HSE06 + SOC gives electrons as charge carriers in Ti₂FeNiSb₂ in #160 a 900 K Seebeck coefficient when doped to 1e+18 carriers per cubic centimeter of -809 uV/K, a 900 K Seebeck coefficient when doped to 1e+19 carriers per cubic centimeter of -647 uV/K, a 900 K Seebeck coefficient when doped to 1e+20 carriers per cubic centimeter of -449 uV/K and a 900 K Seebeck coefficient when doped to 1e+21 carriers per cubic centimeter of -250 uV/K.
HSE06 + SOC gives p-type transport in tetraindium tritelluride (In₄Te₃) in #58 a 900 K Seebeck coefficient when doped to 1e+18 carriers per cubic centimeter of 5 uV/K.
HSE06 + SOC predicts that electrons in Mg(HSeO3)2 in P21/c has a 900 K Seebeck coefficient when doped to 1e+18 carriers per cubic centimeter of -735 uV/K, a 900 K Seebeck coefficient when doped to 1e+19 carriers per cubic centimeter of -537 uV/K, a 900 K Seebeck coefficient when doped to 1e+20 carriers per cubic centimeter of -341 uV/K and a 900 K Seebeck coefficient when doped to 1e+21 carriers per cubic centimeter of -158 uV/K.
HSE06 + SOC predicts that p-type transport in half-Heusler TiRhBi has a 900 K Seebeck coefficient when doped to 1e+18 carriers per cubic centimeter of 669 uV/K, a 900 K Seebeck coefficient when doped to 1e+19 carriers per cubic centimeter of 548 uV/K, a 900 K Seebeck coefficient when doped to 1e+20 carriers per cubic centimeter of 353 uV/K and a 900 K Seebeck coefficient when doped to 1e+21 carriers per cubic centimeter of 178 uV/K.
HSE06 + SOC predicts that electrons as charge carriers in CaIn₂P₂ in #194 has a 900 K Seebeck coefficient when doped to 1e+18 carriers per cubic centimeter of -639 uV/K, a 900 K Seebeck coefficient when doped to 1e+19 carriers per cubic centimeter of -447 uV/K, a 900 K Seebeck coefficient when doped to 1e+20 carriers per cubic centimeter of -266 uV/K and a 900 K Seebeck coefficient when doped to 1e+21 carriers per cubic centimeter of -128 uV/K.
r2SCAN + SOC gives electrons as charge carriers in SrP₈N₁₄ in #63 a 900 K Seebeck coefficient when doped to 1e+18 carriers per cubic centimeter of -642 uV/K, a 900 K Seebeck coefficient when doped to 1e+19 carriers per cubic centimeter of -444 uV/K, a 900 K Seebeck coefficient when doped to 1e+20 carriers per cubic centimeter of -250 uV/K and a 900 K Seebeck coefficient when doped to 1e+21 carriers per cubic centimeter of -90 uV/K.
r2SCAN + SOC predicts that holes in Ba3Sn2 in P43212 (remark: The undoped crystal's own electrons and holes change the coefficient by 10 μV/K or more up to 10¹⁹ per cm³ at 600 K and up to 10²⁰ at 900 K, and the second set's often at heavier doping and lower temperature too. Those values, of which some even have their sign reversed, hang on the gap, and on giving electrons and holes the same relaxation time. r2SCAN usually makes a gap too narrow. HSE06 gives these bands a gap of 0.71 eV) has a 900 K Seebeck coefficient when doped to 1e+19 carriers per cubic centimeter of -9 uV/K.
HSE06 + SOC predicts that p-type transport in MgZn₄Te₅ in #156 has a 900 K Seebeck coefficient when doped to 1e+18 carriers per cubic centimeter of 593 uV/K, a 900 K Seebeck coefficient when doped to 1e+19 carriers per cubic centimeter of 397 uV/K, a 900 K Seebeck coefficient when doped to 1e+20 carriers per cubic centimeter of 218 uV/K and a 900 K Seebeck coefficient when doped to 1e+21 carriers per cubic centimeter of 82 uV/K.
HSE06 + SOC predicts that electrons in Ge5Te4Se in I4/mmm has a 900 K Seebeck coefficient when doped to 1e+19 carriers per cubic centimeter of 4 uV/K.
r2SCAN + SOC gives p-type transport in Bi₃ScSe₆ in #11 (remark: The undoped crystal's own electrons and holes change the coefficient by 10 μV/K or more up to 10¹⁹ per cm³ at 600 K and up to 10²⁰ at 900 K, and the second set's often at heavier doping and lower temperature too. Those values, of which some even have their sign reversed, hang on the gap, and on giving electrons and holes the same relaxation time. r2SCAN usually makes a gap too narrow. HSE06 gives these bands a gap of 0.56 eV) a 900 K Seebeck coefficient when doped to 1e+19 carriers per cubic centimeter of 1 uV/K.
HSE06 + SOC predicts that p-type transport in LuBiO₄ in #15 has a 900 K Seebeck coefficient when doped to 1e+18 carriers per cubic centimeter of 844 uV/K, a 900 K Seebeck coefficient when doped to 1e+19 carriers per cubic centimeter of 645 uV/K, a 900 K Seebeck coefficient when doped to 1e+20 carriers per cubic centimeter of 448 uV/K and a 900 K Seebeck coefficient when doped to 1e+21 carriers per cubic centimeter of 258 uV/K.
HSE06 + SOC gives p-type transport in Cu₂MgSiSe₄ in #121 a 900 K Seebeck coefficient when doped to 1e+18 carriers per cubic centimeter of 734 uV/K, a 900 K Seebeck coefficient when doped to 1e+19 carriers per cubic centimeter of 536 uV/K, a 900 K Seebeck coefficient when doped to 1e+20 carriers per cubic centimeter of 343 uV/K and a 900 K Seebeck coefficient when doped to 1e+21 carriers per cubic centimeter of 178 uV/K.
HSE06 + SOC predicts that electrons in Zn5Se4S in P3m1 has a 900 K Seebeck coefficient when doped to 1e+18 carriers per cubic centimeter of -394 uV/K, a 900 K Seebeck coefficient when doped to 1e+19 carriers per cubic centimeter of -204 uV/K and a 900 K Seebeck coefficient when doped to 1e+20 carriers per cubic centimeter of -74 uV/K.
HSE06 + SOC gives p-type transport in ytterbium hexaboride (YbB₆) in #221 a 900 K Seebeck coefficient when doped to 1e+18 carriers per cubic centimeter of -74 uV/K, a 900 K Seebeck coefficient when doped to 1e+19 carriers per cubic centimeter of -74 uV/K, a 900 K Seebeck coefficient when doped to 1e+20 carriers per cubic centimeter of -72 uV/K and a 900 K Seebeck coefficient when doped to 1e+21 carriers per cubic centimeter of -37 uV/K.
r2SCAN + SOC predicts that p-type transport in rhombohedral GST124 (remark: The undoped crystal's own electrons and holes change the coefficient by 10 μV/K or more up to 10¹⁸ per cm³ at 300 K, up to 10¹⁹ at 600 K and up to 10²⁰ at 900 K, and the second set's often at heavier doping and lower temperature too. Those values hang on the gap, and on giving electrons and holes the same relaxation time. r2SCAN usually makes a gap too narrow. HSE06 gives these bands a gap of 0.21 eV) has a 900 K Seebeck coefficient when doped to 1e+18 carriers per cubic centimeter of 43 uV/K.
HSE06 + SOC gives electrons as charge carriers in antifluorite magnesium plumbide a 900 K Seebeck coefficient when doped to 1e+18 carriers per cubic centimeter of -78 uV/K, a 900 K Seebeck coefficient when doped to 1e+19 carriers per cubic centimeter of -80 uV/K, a 900 K Seebeck coefficient when doped to 1e+20 carriers per cubic centimeter of -100 uV/K and a 900 K Seebeck coefficient when doped to 1e+21 carriers per cubic centimeter of -107 uV/K.